DFT results

## Al2Te2ClI (space group Cm), Hg substituting for Al (next to 1 Cl), 1 in 12
r2SCAN+D3(BJ)-ATM results
calculated widest gap near the Fermi level: 1.787 eV
calculated gap between filled and empty levels: 0.189 eV

## Sc3In3Ga2N8 (space group No. 12)
TASK results
calculated widest gap near the Fermi level: 2.340 eV
calculated gap between filled and empty levels: 2.340 eV